DFT results

Formula; Space group; System; Method; Bulk modulus B0 [GPa]
Cs2WBr3Cl3; R3m; 1 + 1 superlattice; MACE-MPA-0 (machine-learned potential); 6
WMoSe2S2; P-6m2; 2 + 2 superlattice; MACE-MPA-0+D3(BJ) (machine-learned potential); 54
LiScSeS; P3m1; 2 + 2 superlattice; PET-MAD-S 1.6 (machine-learned potential); 55
MgZnSi2O6; Cm; 1 + 1 superlattice; SevenNet-l3i5 (machine-learned potential); 158